Crystal, Case, Method, Remark, Result
amorphous In-Ga-O with In:Ga = 2:1, "In atom (bonded to 6 O at 2.16 to 2.24 Å), pristine structure from quench run 3", HSE06 on r²SCAN geometries, "such values missed their lab check, which had only other elements; a learned potential made the glass", QCC C_Q for In-115 -66 MHz
amorphous InGaZnO_x (In/Ga/Zn molar ratio 5/1/6), "In atom (bonded to 5 O at 2.07 to 2.24 Å), pristine structure from quench run 6", HSE06 on r²SCAN geometries, "such values missed their lab check, which had only other elements; a learned potential made the glass", QCC C_Q for In-115 -160 MHz
amorphous In-Zn-O with In:Zn = 1:1, "In atom (bonded to 4 O; 3.77 Å from the defect) at an O vacancy holding one H (charge -1; as H on metal; the missing O was bonded to 3 In; nearest metals In at 2.1 Å, In at 2.2 Å, In at 2.3 Å, Zn at 3.1 Å and Zn at 3.2 Å)", r²SCAN, "such values missed their lab check, which had only other elements; a learned potential made the glass; it may ionize in a larger cell; metals trap two of the electrons, and in HSE06 such forms are almost never as stable as charge +1", QCC C_Q for In-115 -318 MHz; asymmetry parameter η of the electric field gradient tensor 0.57
amorphous InGaZnO_x (In/Ga/Zn molar ratio 1/4/1), "In atom (bonded to 5 O; 3.34 Å from the defect) at an O vacancy holding one H (charge -1; as H on metal; the missing O was bonded to 3 Ga; nearest metals Ga at 1.6 Å, Ga at 1.7 Å, Ga at 2.1 Å, Ga at 3.4 Å and Ga at 3.5 Å)", LAK on r²SCAN geometries, "such values missed their lab check, which had only other elements; a learned potential made the glass; metals trap two of the electrons, and in HSE06 such forms are almost never as stable as charge +1", QCC C_Q for In-115 291 MHz